DFT results

Q: What does PBEsol on HSE06 geometries give for phosphorus incorporated on the silicon sublattice complexed with fluorine incorporated on the oxygen sublattice in quartz (SiO2) (P3221, trigonal) (charge +1, spin 1/2, about C1 symmetry, nucleus: O with 2 Si at 1.62 Å, 2.77 Å from the atom with the most spin) (remark: this charge is never the stable one)?
A: The a_iso(¹⁷O) is -58.9 MHz, the oxygen-17 anisotropic hyperfine constant b, defined by A∥ = a + 2b is -11.9 MHz, the ¹⁷O quadrupolar coupling constant CQ is -4.81 MHz and the spin-up minus spin-down electron count in the atom's Voronoi cell is 0.092 electrons.

Q: What does DFT-HSE06 give for Ti on Hf's site next to a vacancy of O in monoclinic HfO2 (P21/c) (charge -2, spin 1, on the O site with 4 Hf at a mean 2.20 Å, about C1 symmetry, nucleus: O with 2 Hf at 1.98 to 2.04 Å and 1 Ti at 2.17 Å, 2.17 Å from the atom with the most spin)?
A: The a_iso(¹⁷O) is 2.58 MHz, the oxygen-17 anisotropic hyperfine constant b, defined by A∥ = a + 2b is -0.65 MHz, the spin-up minus spin-down electron count in the atom's Voronoi cell is 0.034 electrons and the s contribution to the site's PAW-sphere spin magnetisation is -0.001 electrons.